{"compound": "amorphous InGaZnO4 (cooled at 270 K/ps)", "system": "O atom (neighbours Zn at 1.90 Å (which has 5 O), Zn at 1.95 Å (4 O), Ga at 2.03 Å (6 O), In at 2.14 Å (6 O); 2.55 Å from the defect) at interstitial H (charge -1; as H on metal; nearest metals In at 1.8 Å, Zn at 2.0 Å, Zn at 2.5 Å, Ga at 3.2 Å and Zn at 3.2 Å)", "method": "HSE06 on r²SCAN geometries", "remark": "such values missed their lab check; a learned potential made the glass; usually not the lowest form at this charge; includes a lasting rearrangement of the glass", "C_Q(¹⁷O) [MHz]": -2.74, "quadrupolar asymmetry": 0.42}
{"compound": "amorphous In2O3", "system": "O atom (bonded to 3 In; 2.92 Å from the defect) at an O vacancy holding one H (charge +1; as H on metal; the missing O was bonded to 4 In; nearest metals In at 2.0 Å, In at 2.5 Å, In at 2.6 Å, In at 3.0 Å and In at 3.7 Å)", "method": "r2SCAN", "remark": "such values missed their lab check; a learned potential made the glass", "C_Q(¹⁷O) [MHz]": 5.67, "quadrupolar asymmetry": 0.40}
{"compound": "amorphous In-Ga-Zn oxide (In:Ga:Zn = 2:1:1)", "system": "O atom (bonded to 1 In, 1 Ga and 2 Zn; 3.69 Å from the defect) at interstitial H (charge +1; as a hydroxyl; nearest metals Ga at 2.5 Å, Zn at 2.6 Å, In at 2.7 Å, Zn at 2.8 Å and In at 3.0 Å)", "method": "LAK on r²SCAN geometries", "remark": "such values missed their lab check; a learned potential made the glass; includes a lasting rearrangement of the glass", "C_Q(¹⁷O) [MHz]": 3.78}
{"compound": "amorphous In-Ga-Zn-O (In:Ga:Zn = 1:3:6)", "system": "O atom (bonded to 1 In and 2 Zn; 3.28 Å from the defect) at an O vacancy holding one H (charge +1; as H on metal; the missing O was bonded to 1 In, 2 Ga and 1 Zn; nearest metals Ga at 1.8 Å, Zn at 1.9 Å, In at 2.6 Å, Ga at 2.9 Å and Ga at 3.3 Å)", "method": "r2SCAN", "remark": "such values missed their lab check; a learned potential made the glass; includes a lasting rearrangement of the glass; the sign means little, as η is near 1", "C_Q(¹⁷O) [MHz]": -4.37, "quadrupolar asymmetry": 0.97}
{"compound": "amorphous Ga2O3", "system": "O atom (bonded to 3 Ga at 1.83 to 2.04 Å), defect-free, quenched sample 3", "method": "r2SCAN", "remark": "such values missed their lab check; a learned potential made the glass", "C_Q(¹⁷O) [MHz]": 5.95, "quadrupolar asymmetry": 0.09}
{"compound": "amorphous In-Ga-Zn-O (In:Ga:Zn = 5:1:3)", "system": "O atom (bonded to 2 In and 1 Ga; to 2 In, 1 Ga and 1 Zn without the defect; 3.97 Å from the defect) at interstitial H (charge -1; as H on metal; nearest metals In at 1.9 Å, In at 2.1 Å, Ga at 2.2 Å, Zn at 3.0 Å and Zn at 3.1 Å)", "method": "r2SCAN", "remark": "such values missed their lab check; a learned potential made the glass; usually not the lowest form at this charge", "C_Q(¹⁷O) [MHz]": 4.28, "quadrupolar asymmetry": 0.47}
{"compound": "amorphous Ga-Zn oxide (Ga:Zn = 2:1)", "system": "O atom (bonded to 2 Ga and 1 Zn; 3.94 Å from the defect) at an O vacancy holding one H (charge -1; as H on metal; the missing O was bonded to 3 Ga; nearest metals Ga at 1.4 Å, Ga at 1.6 Å, Ga at 2.2 Å, Ga at 3.4 Å and Zn at 3.4 Å)", "method": "LAK on r²SCAN geometries", "remark": "such values missed their lab check; a learned potential made the glass; metals trap two of the electrons, and in HSE06 such forms are almost never as stable as charge +1; the sign means little, as η is near 1", "C_Q(¹⁷O) [MHz]": -3.79}
{"compound": "amorphous In-Ga-Zn oxide (In:Ga:Zn = 2:2:1)", "system": "O atom (bonded to 3 Ga at 1.87 to 1.91 Å), defect-free, quenched sample 8", "method": "LAK on r²SCAN geometries", "remark": "such values missed their lab check; a learned potential made the glass", "C_Q(¹⁷O) [MHz]": 4.90}
{"compound": "amorphous In-Ga-Zn oxide (In:Ga:Zn = 1:1:4)", "system": "O atom (bonded to 1 In, 1 Ga and 2 Zn; 2.88 Å from the defect) at an O vacancy holding two H (charge +2; as one H on metal and a hydroxyl; the missing O was bonded to 1 Ga and 2 Zn; nearest metals Ga at 1.8 Å, Zn at 1.9 Å, Zn at 2.9 Å, Ga at 3.3 Å and Zn at 3.4 Å)", "method": "r2SCAN", "remark": "such values missed their lab check; a learned potential made the glass", "C_Q(¹⁷O) [MHz]": 2.00, "quadrupolar asymmetry": 0.65}
{"compound": "amorphous In-Ga-Zn-O (In:Ga:Zn = 1:1:2)", "system": "O atom (bonded to 1 In, 1 Ga and 1 Zn; 3.25 Å from the defect) at an O vacancy (charge 0; the missing O was bonded to 1 In and 2 Ga; nearest metals Ga at 1.5 Å, Ga at 1.6 Å, In at 2.3 Å, Zn at 3.1 Å and Ga at 3.4 Å)", "method": "HSE06 on r²SCAN geometries", "remark": "such values missed their lab check; a learned potential made the glass", "C_Q(¹⁷O) [MHz]": 5.77}
{"compound": "a-InZnO (In:Zn = 1:1)", "system": "O atom (bonded to 4 In at 2.10 to 2.22 Å), defect-free, quenched sample 1", "method": "HSE06 on r²SCAN geometries", "remark": "such values missed their lab check; a learned potential made the glass", "C_Q(¹⁷O) [MHz]": -1.80}
{"compound": "a-InZnO (In:Zn = 1:3)", "system": "O atom (bonded to 2 In and 1 Zn; 3.09 Å from the defect) at an O vacancy holding one H (charge -1; as H on metal; the missing O was bonded to 4 Zn; nearest metals Zn at 1.3 Å, Zn at 1.7 Å, Zn at 1.7 Å, Zn at 2.8 Å and In at 3.3 Å)", "method": "r2SCAN", "remark": "such values missed their lab check; a learned potential made the glass; it may ionize in a larger cell; metals trap two of the electrons, and in HSE06 such forms are almost never as stable as charge +1; includes a lasting rearrangement of the glass", "C_Q(¹⁷O) [MHz]": 3.94, "quadrupolar asymmetry": 0.41}
{"compound": "amorphous In-Ga-Zn oxide (In:Ga:Zn = 2:3:1)", "system": "O atom (bonded to 2 Ga and 1 Zn; 3.05 Å from the defect) at an O vacancy (charge +2; the missing O was bonded to 1 In and 2 Ga; nearest metals Ga at 2.2 Å, In at 2.3 Å, Ga at 2.4 Å, Ga at 3.4 Å and Zn at 3.5 Å)", "method": "LAK on r²SCAN geometries", "remark": "such values missed their lab check; a learned potential made the glass", "C_Q(¹⁷O) [MHz]": 5.02}
{"compound": "amorphous In-Ga-Zn oxide (In:Ga:Zn = 3:1:2)", "system": "O atom (neighbours Ga at 1.90 Å (which has 4 O), Zn at 2.11 Å (4 O), In at 2.25 Å (5 O), In at 2.26 Å (6 O); 2.52 Å from the defect) at an O vacancy holding one H (charge -1; as H on metal; the missing O was bonded to 2 In, 1 Ga and 1 Zn; nearest metals Zn at 1.9 Å, Ga at 2.0 Å, In at 2.1 Å, In at 2.4 Å and Ga at 3.4 Å)", "method": "HSE06 on r²SCAN geometries", "remark": "such values missed their lab check; a learned potential made the glass; it may ionize in a larger cell; metals trap two of the electrons, and in HSE06 such forms are almost never as stable as charge +1", "C_Q(¹⁷O) [MHz]": 1.42, "quadrupolar asymmetry": 0.89}
{"compound": "amorphous In-Ga-Zn-O (In:Ga:Zn = 1:3:2)", "system": "O atom (bonded to 1 In and 2 Ga; 3.97 Å from the defect) at an O vacancy holding two H (charge +2; as one H on metal and a hydroxyl; the missing O was bonded to 1 Ga and 3 Zn; nearest metals Ga at 1.7 Å, Zn at 2.1 Å, Zn at 2.2 Å, Zn at 2.7 Å and Ga at 3.0 Å)", "method": "LAK on r²SCAN geometries", "remark": "such values missed their lab check; a learned potential made the glass; includes a lasting rearrangement of the glass", "C_Q(¹⁷O) [MHz]": 5.34}
{"compound": "amorphous In-Ga-Zn-O (In:Ga:Zn = 10:1:1)", "system": "O atom (bonded to 3 In and 1 Zn; 3.64 Å from the defect) at an O vacancy (charge 0; the missing O was bonded to 2 In and 1 Zn; nearest metals In at 1.7 Å, In at 1.9 Å, Zn at 2.1 Å, In at 3.4 Å and In at 3.5 Å)", "method": "LAK on r²SCAN geometries", "remark": "such values missed their lab check; a learned potential made the glass; it may ionize in a larger cell", "C_Q(¹⁷O) [MHz]": 1.71}
{"compound": "amorphous In-Ga oxide (In:Ga = 1:1)", "system": "O atom (bonded to 1 In and 2 Ga; 3.18 Å from the defect) at an O vacancy holding one H (charge -1; as H on metal; the missing O was bonded to 1 In and 2 Ga; nearest metals In at 1.5 Å, Ga at 1.7 Å, Ga at 2.7 Å, Ga at 3.5 Å and In at 3.7 Å)", "method": "HSE06 on r²SCAN geometries", "remark": "such values missed their lab check; a learned potential made the glass; metals trap two of the electrons, and in HSE06 such forms are almost never as stable as charge +1", "C_Q(¹⁷O) [MHz]": 4.52}
{"compound": "amorphous In-Ga-Zn-O (In:Ga:Zn = 2:1:2)", "system": "O atom (bonded to 3 In; 3.23 Å from the defect) at an O vacancy holding one H (charge +1; as H on metal; the missing O was bonded to 2 In, 1 Ga and 1 Zn; nearest metals Zn at 1.9 Å, In at 2.2 Å, Ga at 2.4 Å, In at 2.6 Å and Zn at 3.1 Å)", "method": "HSE06 on r²SCAN geometries", "remark": "such values missed their lab check; a learned potential made the glass", "C_Q(¹⁷O) [MHz]": 5.49}
{"compound": "a-InZnO (In:Zn = 2:1)", "system": "O atom (bonded to 4 In at 2.12 to 2.24 Å), defect-free, quenched sample 2", "method": "LAK on r²SCAN geometries", "remark": "such values missed their lab check; a learned potential made the glass", "C_Q(¹⁷O) [MHz]": -1.94}
{"compound": "amorphous In-Ga-Zn oxide (In:Ga:Zn = 4:1:1)", "system": "O atom (bonded to 3 In; 2.46 Å from the defect) at an O vacancy holding two H (charge +2; as one H on metal and a hydroxyl; the missing O was bonded to 4 In; nearest metals In at 2.1 Å, In at 2.2 Å, In at 2.3 Å, In at 2.7 Å and In at 3.6 Å)", "method": "r2SCAN", "remark": "such values missed their lab check; a learned potential made the glass; includes a lasting rearrangement of the glass", "C_Q(¹⁷O) [MHz]": 5.45, "quadrupolar asymmetry": 0.52}
{"compound": "amorphous In-Ga-Zn-O (In:Ga:Zn = 3:1:1)", "system": "O atom (bonded to 3 In and 1 Zn at 2.07 to 2.20 Å), defect-free, quenched sample 2", "method": "r²SCAN with semicore states", "remark": "such values missed their lab check; a learned potential made the glass", "C_Q(¹⁷O) [MHz]": 2.44}
{"compound": "a-GaZnO (Ga:Zn = 1:2)", "system": "O atom (neighbours Ga at 1.95 Å (which has 4 O), Zn at 1.99 Å (4 O), Zn at 2.14 Å (4 O), Zn at 2.15 Å (3 O); 2.77 Å from the defect) at an O vacancy holding one H (charge -1; as H on metal; the missing O was bonded to 2 Ga and 2 Zn; nearest metals Ga at 1.8 Å, Zn at 2.6 Å, Zn at 2.8 Å, Zn at 3.3 Å and Zn at 3.4 Å)", "method": "LAK on r²SCAN geometries", "remark": "such values missed their lab check; a learned potential made the glass; metals trap two of the electrons, and in HSE06 such forms are almost never as stable as charge +1; includes a lasting rearrangement of the glass", "C_Q(¹⁷O) [MHz]": -2.74, "quadrupolar asymmetry": 0.83}